Calculated properties

formula, space group, case, theory, remark, result
SiO2-capped Si0.75Ge0.25(001) pseudomorphically strained to silicon, -, Ge atom (bonded to 3 Si at 2.41 to 2.53 Å and 1 Ge at 2.43 Å; 3.6 Å from the defect's centre; 6.5 Å into the Si0.75Ge0.25 from the other interface) at a Si vacancy (charge 0; 8.9 Å into the Si0.75Ge0.25 from the interface) in a stack, r2SCAN ΔSCF on HSE06 geometries, atoms' shifts narrowly missed their lab check; one small model of the interface; the alloy is an ordered stand-in, Ge 2p BE shift (reference: mean line position inside defect-free Si0.75Ge0.25) 0.02 eV
hexagonal La2O3, P-3m1, "(Ge_La + Y_La) complex, charge +1, atom: Ge with 4 O at 1.76 to 1.81 Å, part of the defect", r2SCAN ΔSCF, such values missed their lab check, "Ge 2p BE shift referenced to the germanium-on-lanthanum defect with charge +1 -0.06 eV; initial-state term of ΔE_B(Ge 2p) (reference: Ge on the La site, defect charge +1) -0.07 eV; final-state contribution to the Ge 2p core-level shift relative to Ge on the La site in charge state +1 0.01 eV"
diamond-cubic Ge, Fd-3m, "(Bi_Ge + Si_Ge) complex, at the measured lattice, charge +1, atom: Ge with 3 Ge at 2.44 Å and 1 Bi at 2.69 Å, 2.7 Å from the defect", r2SCAN ΔSCF, such values missed their lab check; one k-point can split like atoms by about 0.3 eV, Ge 2p core-level shift (CLS) referenced to the ideal bulk crystal 0.36 eV; initial-state Ge 2p binding-energy shift with respect to the pristine crystal 0.41 eV; final-state contribution to the Ge 2p core-level shift relative to the perfect crystal -0.05 eV
fully strained Si0.5Ge0.5 epilayer on (001)-oriented silicon, -, Ge atom (bonded to 3 Si at 2.41 to 2.56 Å; 2.1 Å from the defect's centre; 0.7 Å into the Si0.5Ge0.5 from the interface) at a Si vacancy (charge 0; 2.1 Å into the Si0.5Ge0.5 from the interface) in a stack, r2SCAN ΔSCF on HSE06 geometries, atoms' shifts narrowly missed their lab check; one small model of the interface, Ge 2p BE shift (reference: mean line position inside defect-free Si0.5Ge0.5) -0.23 eV